Computed values

1. Cu2ZnB2S5 (P1): HSE06 calculated Eg (direct) 3.14 eV
2. double perovskite barium indium tantalate: r2SCAN+U calculated Eg (direct) 4.85 eV